{"formula": "N1 O1 Sb1", "sg": "I2₁2₁2₁", "xc": "DFT-PBEsol", "volume [A^3/atom]": 20}